Calculated properties

| Compound | Symmetry | Case | Method | Remark | Result |
|---|---|---|---|---|---|
| bixbyite In2O3 | Ia-3 | vacancy of O next to interstitial H, net spin 0 μB at charge +3 and 1 μB at charge +2 | DD-r2SCAN | one charge is never the lowest (negative U); the pair isn't bound at some charges; the host also self-traps holes; from an extrapolated curve; such barriers missed their lab check, and real ones can be far lower | Marcus hole-capture barrier, q = +2 1.91 eV |
| Ru | P63/mmc | free-standing 1.41 nm thick (10-10) film, 12 atomic layers, both faces Ru-terminated and cut 0.78 Å above the next layer, 300 K, current along [1-210] | r²SCAN | not checked against measurements; magnetic here, unlike the bulk, perhaps spuriously; functionals differ widely on its moments | conductance per unit width in the ballistic limit 24.4 G₀/nm; ballistic conductance per unit cross-sectional area 1.34 ×10¹⁵ S/m²; Sharvin conductance per unit area relative to the bulk value 0.921; CRTA conductivity divided by the bulk value at identical τ 0.736; majority-spin fraction of the ballistic conductance 53 % |
| layered hexagonal AlN doped with 16.7 cat% Lu, held flat | - | lattice-matched in plane to wurtzite (0001), biaxially strained by -2%, one SQS supercell (Al40Lu8N48) | PBEsol | not checked against measurements | a lattice parameter 3.150 Å; c lattice parameter 4.675 Å |
| non-crystalline In-Ga oxide of metal composition In:Ga = 2:1 | - | O atom (bonded to 2 In and 1 Ga at 1.84 to 2.08 Å), undefected host, quenched structure no. 1 | r2SCAN with semicore states | such values missed their lab check; a learned potential made the glass | ¹⁷O quadrupolar coupling constant C_Q 5.50 MHz |
| amorphous In-Ga-Zn oxide (In:Ga:Zn = 2:1:1) | - | Ga atom (bonded to 4 O; 2.73 Å from the defect) at an O vacancy holding one H (charge +1; as H on metal; the missing O was bonded to 1 In and 2 Ga; nearest metals Ga at 1.8 Å, In at 2.0 Å, Ga at 2.7 Å, Zn at 3.2 Å and In at 3.3 Å) | r²SCAN | such values missed their lab check; a learned potential made the glass | ⁷¹Ga C_Q -21.7 MHz; EFG asymmetry parameter η 0.33 |
| zircon-type hafnium orthosilicate | - | complex of a hafnium-site vacancy and an oxygen-site vacancy, in the q = -2 charge state | r²SCAN | such values missed their lab check | O 1s XPS binding energy shift from the pristine host (initial-state approximation, one atom 2.2 Å away from the defect center) -1.28 eV; O 1s XPS binding energy shift from the pristine host (initial-state approximation, one atom 2.4 Å away from the defect center) -1.98 eV; O 1s XPS binding energy shift from the pristine host (initial-state approximation, one atom 2.5 Å away from the defect center) -2.01 eV; initial-state chemical shift of the O 1s binding energy with respect to the defect-free host, averaged over 2 atoms located 2.6 Å from the center of the defect -1.77 eV; Si 2p XPS binding energy shift from the pristine host (initial-state approximation, one atom 3.0 Å away from the defect center) -1.21 eV; oxygen 1s initial-state core-level shift (CLS) in binding energy with respect to the pristine crystal, for the one atom with the lower value among 2 inequivalent types 3.2 Å from the center of the defect -2.00 eV |
| PH3 on bare low-quartz SiO2(0001) with siloxane bridges | - | adsorbed as the whole molecule, 0.70 per square nanometre | RPBE-D3//r2SCAN+rVV10 | not checked against measurements | energy of adsorption, negative when adsorption is favorable -0.19 eV |
| gaseous Sb(SiMe3)3⁻ | - | doublet, anion of: tris(trimethylsilyl)antimony | ωB97X-D3(BJ) | the ion is at best metastable | shortest center-to-ligand Sb-Si distance 2.497 Å; maximum centre-to-ligand Sb–Si distance 3.173 Å; minimum bond angle θ(Si–Sb–Si) 86 degrees; maximum Si–Sb–Si valence angle 95 degrees |